Calculated properties

Crystal & Method & Remark & Result \\
\hline
Ti monomer at a close-packed step on Cu(100) & transition-state theory on RPBE with r2SCAN+rVV10's prefactor & the same calculation in r2SCAN+rVV10 missed its lab check on barriers & per-path rate constant for adatom hopping on the terrace at 25 °C 69000 s⁻¹; per-path rate constant for adatom hopping on the terrace at 100 °C 2.4e+06 s⁻¹; per-path rate constant for adatom hopping on the terrace at 250 °C 1.4e+08 s⁻¹; per-path rate constant for adatom hopping on the terrace at 400 °C 1.3e+09 s⁻¹ \\
lone Cu adatom at a square-microfaceted A step on Rh(111) & transition-state theory on r2SCAN+rVV10 with PBEsol's prefactor & this method missed its lab check on barriers; the slab's magnetism may be an artefact & per-path rate constant for adatom hopping on the terrace at 25 °C 1.9e+10 s⁻¹; per-path rate constant for adatom hopping on the terrace at 100 °C 4.9e+10 s⁻¹ \\